Calculated properties

Formula  Space group  Case  Method  Volume [Å³/atom]
SrAu$_3$Zn$_2$  P6/mmm, No. 191  -  r²SCAN  20
Al5Ga  Cmmm  -  r²SCAN  16
Ru2Ga3  I4/mmm  +1.5% uniaxial strain along [100]  MACE-MPA-0 (machine-learned potential)  14
NaC$_2$N$_2$Br  C2/m, No. 12  -  r²SCAN  18